Computed values

At the DFT (r2SCAN) level, TmSiO (P63mc) (remark: 4f moments left out) shows a net magnetic moment μ of 0.0 μB/atom. At the DFT (PBEsol) level, cubic intermetallic Ga₃Al (Pm3̄m) shows a net magnetic moment μ of 0.0 μB/atom. According to DFT (r2SCAN), ScZr2N2 (Immm) has a net magnetic moment μ of 0.0 μB/atom. At the DFT (r2SCAN) level, Heusler ScPt₂Al shows a net magnetic moment μ of 0.0 μB/atom.